DFT results

PrNi2As2 (P4/nmm) by r²SCAN → attenuation length at a wavelength of 30.4 nm from time-dependent DFT 26.8 nm, attenuation length at a wavelength of 58.4 nm from time-dependent DFT 12.7 nm, reflectivity at 30.4 nm (TDDFT) 0.82 %, reflectivity at 58.4 nm (TDDFT) 5.2 %